DFT results

- a-InGaZnO4 (cooling rate 3 K/ps), H atom (neighbours Zn at 1.79 Å (which has 4 O), In at 1.86 Å (5 O); nearest O at 2.46 and 2.53 Å) at interstitial H (charge -1; as H on metal; nearest metals Zn at 1.8 Å, In at 1.9 Å, Zn at 2.5 Å, In at 3.4 Å and Zn at 3.5 Å): LAK on r2SCAN geometries (remark: such values missed their lab check, which had only other elements; a learned potential made the glass; usually not the lowest form at this charge; includes a lasting rearrangement of the glass; the sign means little, as η is near 1) quadrupole coupling C_Q of ²H 0.038 MHz, field-gradient asymmetry η 0.94